Calculations on the chlorine interstitial in Nb2N (space group P-31m) (another low-energy site, Cl coordinated by 6 Nb and 1 N, host N displaced off its lattice sites, 2.07 Å from the nearest ideal Nb site) with r2SCAN yield a lowest of the three local vibrational mode energies of Cl (host atoms fixed) of 45 meV, an intermediate ħω of the three localized Cl modes in a rigid host lattice of 45 meV and a vibrational quantum hν of Cl in a rigid host (stiffest of three modes) of 47 meV.